methylated amorphous SiO2 (a model of SiOCH), with 2.8 Si-CH3 and 1.4 OH per nm², hexamethyldisilazane adsorbed, 1.45 nm² cell / transition-state theory on rev-vdW-DF2//r²SCAN+rVV10 (remark: not checked against measurements; one patch of a glass that a learned potential made; the slab may have a lower form) / Arrhenius activation energy of molecular desorption (250 °C) 0.85 eV / log10 of the rate constant of molecular desorption in s⁻¹ (150 °C) 8.6 / log10 of the rate constant of molecular desorption in s⁻¹ (250 °C) 10.6 / log10 of the rate constant of molecular desorption in s⁻¹ (350 °C) 11.9 / log10 of the rate constant of molecular desorption in s⁻¹ (450 °C) 12.8
Ru(0001) (clean surface), bis(cyclopentadienyl)ruthenium adsorbed on a full inhibitor layer of 3-hexyne (bound by hexyne → C6H9* + ½ H2; 3.2 per nm²), lateral cell area: 1.57 nm² / transition-state theory on r²SCAN+rVV10 (remark: not checked against measurements; with estimated vibrations) / Arrhenius activation energy of molecular desorption (250 °C) 0.56 eV / log10 of the prefactor of molecular desorption in s⁻¹ (250 °C) 16.3 / log10 of the rate constant of molecular desorption in s⁻¹ (150 °C) 9.6 / log10 of the rate constant of molecular desorption in s⁻¹ (250 °C) 10.9 / log10 of the rate constant of molecular desorption in s⁻¹ (350 °C) 11.7
amorphous HfO2 with 6.7 OH per nm², MoCl5 adsorbed on a full inhibitor layer of (dimethylamino)trimethylsilane (bound by SiMe3(NMe2) + H* → SiC3H9* + C2H7N; 2.5 per nm²), less one molecule per cell,, 1.19 nm² cell / transition-state theory on HSE06-D3(BJ)//r²SCAN+rVV10 (remark: not checked against measurements; one patch of a glass that a learned potential made; with estimated vibrations) / Arrhenius activation energy of molecular desorption (400 °C) 2.55 eV / log10 of the rate constant of molecular desorption in s⁻¹ (250 °C) -5.5 / log10 of the rate constant of molecular desorption in s⁻¹ (400 °C) 0.0 / log10 of the rate constant of molecular desorption in s⁻¹ (550 °C) 3.4
W(110) (clean surface), H2O adsorbed on a full inhibitor layer of butanethiol (bound by BuSH → C4H9* + S* + ½ H2; 2.7 per nm²), lateral cell area: 1.48 nm² / transition-state theory on rev-vdW-DF2//r²SCAN+rVV10 (remark: r2SCAN+rVV10 missed its lab check on layers' densities and losses; includes a rearrangement of the surface) / Arrhenius activation energy of molecular desorption (250 °C) 0.30 eV / log10 of the rate constant of molecular desorption in s⁻¹ (150 °C) 12.2 / log10 of the rate constant of molecular desorption in s⁻¹ (250 °C) 12.9
amorphous Si3N4 with 4.3 NH2 and 4.3 NH per nm², (ethylcyclopentadienyl)(pyrrolyl)ruthenium adsorbed on a full inhibitor layer of acetic acid (bound by AcOH + NH2* → C2H3O2* + NH3; 4.3 per nm²), less one molecule per cell,, 1.16 nm² cell / transition-state theory on r²SCAN+rVV10 (remark: not checked against measurements; one patch of a glass that a learned potential made; the slab has a lower form; with estimated vibrations) / Arrhenius activation energy of molecular desorption (250 °C) 0.94 eV / log10 of the prefactor of molecular desorption in s⁻¹ (250 °C) 18.0 / log10 of the rate constant of molecular desorption in s⁻¹ (150 °C) 6.8 / log10 of the rate constant of molecular desorption in s⁻¹ (250 °C) 8.9 / log10 of the rate constant of molecular desorption in s⁻¹ (350 °C) 10.4
clean TiN(100), MoO2Cl2 adsorbed on a full inhibitor layer of butylphosphonic acid (bound by BuPO3H2 → PC4H10O3* + ½ H2; 5.6 per nm²), less one molecule per cell,, lateral cell area: 1.78 nm² / transition-state theory on r²SCAN+rVV10 (remark: not checked against measurements; the adsorbed precursor is ionized, so this holds only at about one per cell; with estimated vibrations) / Arrhenius activation energy of molecular desorption (400 °C) 0.65 eV / log10 of the prefactor of molecular desorption in s⁻¹ (400 °C) 16.4 / log10 of the rate constant of molecular desorption in s⁻¹ (250 °C) 10.1 / log10 of the rate constant of molecular desorption in s⁻¹ (400 °C) 11.6 / log10 of the rate constant of molecular desorption in s⁻¹ (550 °C) 12.4
amorphous Al2O3 surface with an OH density of 7.2 nm⁻², isopropoxodimethylaluminium adsorbed on a full inhibitor layer of (dimethylamino)trimethylsilane (bound by SiMe3(NMe2) + H* → SiC3H9* + C2H7N; 2.7 per nm²), less one molecule per cell,, lateral cell area: 1.11 nm² / transition-state theory on HSE06-D3(BJ)//r²SCAN+rVV10 (remark: not checked against measurements; one patch of a glass that a learned potential made; the slab has a lower form; with estimated vibrations) / Arrhenius activation energy of molecular desorption (250 °C) 2.25 eV / log10 of the rate constant of molecular desorption in s⁻¹ (150 °C) -6.2 / log10 of the rate constant of molecular desorption in s⁻¹ (250 °C) -1.1 / log10 of the rate constant of molecular desorption in s⁻¹ (350 °C) 2.4
amorphous TiO2 with 4.1 OH per nm², H2O adsorbed on a full inhibitor layer of 3-hexyne (bound by hexyne + H* → C6H11*; 2.7 per nm²), 1.46 nm² cell / transition-state theory on HSE06-D3(BJ)//r²SCAN+rVV10 (remark: r2SCAN+rVV10 missed its lab check on layers' densities and losses; one patch of a glass that a learned potential made) / Arrhenius activation energy of molecular desorption (250 °C) 0.67 eV / log10 of the rate constant of molecular desorption in s⁻¹ (150 °C) 8.2 / log10 of the rate constant of molecular desorption in s⁻¹ (250 °C) 9.8 / log10 of the rate constant of molecular desorption in s⁻¹ (350 °C) 10.8 / log10 of the rate constant of molecular desorption in s⁻¹ (450 °C) 11.5